Compound & Space group & Method & Remark & Energy per atom referenced to the Fmm2 atomic arrangement [meV/atom] \\
\hline
Na3PS2Se2 & P21 & RPBE & doubtful: it includes the strain energy of another functional's geometry & 5.846 \\
ordered TlGaSe$_{0.5}$Te$_{1.5}$ & Cmmm & DFT-PBEsol & - & -0.280 \\
ordered In$_{0.5}$Al$_{0.5}$As$_{0.75}$P$_{0.25}$ & Pmm2 & DFT-PBE & - & 0.206 \\
ordered Na$_{2}$MgSe$_{0.5}$S$_{1.5}$ & Pmm2 & DFT-r2SCAN & - & 0.749 \\